When AlHg2CuTe3Se in Pc is calculated with DFT-PBEsol, the mixing enthalpy with respect to Pmn21 CuHg2AlTe4 and Pmn21 CuHg2AlSe4 is 11.45 meV per atom.